With r2SCAN meta-GGA, we obtain for ordered Sr0.5Ca0.5Pd5 [Pmmm] a resistivity × MFP, worst axis of 13.8 ×10⁻¹⁶ Ω m².